[r2SCAN] Sr2ScBiO6 [I4/m]: electron effective mass = 0.54 m_0
[TASK] CdPb4S3Se2 [I4mm, no. 107]: electron effective mass = 0.23 m_0
[r2SCAN] Sc2InAl2N5 [R-3m]: electron effective mass = 0.46 m_0
[TASK] RbLiGeF6 [P312]: electron effective mass = 1.03 m_0
[PBEsol] HfMnCl6 [R-3, no. 148] (remark: doubtful): electron effective mass = 1.25 m_0
[PBEsol] B2Al3P2As3 [R3m, no. 160] (remark: doubtful): electron effective mass = 0.27 m_0
[SOGGA11] HgRb2Se2 [I4/mmm, no. 139]: electron effective mass = 0.59 m_0
[AM05] GaScLi2Se4 [I-4, no. 82]: electron effective mass = 0.73 m_0
[optB86b-vdW] Zn6S2Te3Se [P1, no. 1]: electron effective mass = 0.11 m_0
[mBJ] BiLi4RbCsSb [Pmm2, no. 25]: electron effective mass = 0.27 m_0
[HSE06] LiAg2AsSe4 [I-4, no. 82]: electron effective mass = 0.19 m_0
[r2SCAN] PbScAgO4 [I-4, no. 82]: electron effective mass = 0.66 m_0
[GAM] SnSr2Ba3S6 [C2, no. 5] (remark: doubtful): electron effective mass = 0.54 m_0
[r2SCAN] AuKS2 [P4/mbm, no. 127]: electron effective mass = 0.68 m_0
[r2SCAN+D3(BJ)-ATM] HfLa2MgO6 [C2/m, no. 12]: electron effective mass = 1.14 m_0
[r2SCAN] Ga2Al2GeO8 [C2/m, no. 12]: electron effective mass = 0.34 m_0
[PBEsol] LiKO [I4/mmm, no. 139]: electron effective mass = 0.49 m_0
[LDA] GaCuBeSe3 [Cm, no. 8]: electron effective mass = 0.09 m_0
[PBEsol] Na3LiZn2Ge2Se8 [P1]: electron effective mass = 0.27 m_0
[rMS-RPBEl] Cs2PoBr2Cl4 [I4/mmm, no. 139]: electron effective mass = 1.12 m_0
[vdW-DF-cx] ZnCaGeS4 [I-4, no. 82]: electron effective mass = 0.45 m_0
[LDA] KScTe2 [P-421m, no. 113]: electron effective mass = 0.43 m_0
[HSE06] ordered Rb0.5Cs0.5CdAs [P-3m1, no. 164]: electron effective mass = 0.04 m_0
[PBEsol] LaNaTe2 [P-3m1, no. 164]: electron effective mass = 0.73 m_0
[r2SCAN] CsRbCaClI3 [Imm2]: electron effective mass = 0.36 m_0
[rev-vdW-DF2] KIBr2 [P63/mmc, no. 194]: electron effective mass = 0.59 m_0
[HSE06] ZnCd5Se2Te4 [P3m1, no. 156]: electron effective mass = 0.11 m_0
[GFN1-xTB (tight binding)] B3N2As [C222, no. 21]: electron effective mass = 0.65 m_0
[MGGAC] Be2CdZnTe4 [P3m1]: electron effective mass = 0.39 m_0
[rev-vdW-DF2] CuKC2 [P4/mmm, no. 123]: electron effective mass = 0.54 m_0
[r2SCAN] Ag4NaI5 [I4/mmm, no. 139]: electron effective mass = 0.47 m_0
[r2SCAN+D3(BJ)] ordered In0.5Ga0.5S0.25Te0.75 [P3m1, no. 156]: electron effective mass = 0.14 m_0